{"formula": "KNbO3 (potassium niobium oxide)", "sg": "P4mm, no. 99", "xc": "PBEsol", "unit cell dimension a [Å]": 3.970, "unit cell dimension c [Å]": 4.060, "volumetric mass density [g/cm³]": 4.670, "mean NN distance [Å]": 2.097, "expt.": "a = 3.997, c = 4.064 Å (tetragonal, phase above 224 C); KNbO3 (orthorhombic, Amm2): density = 4.617 g/cm³"}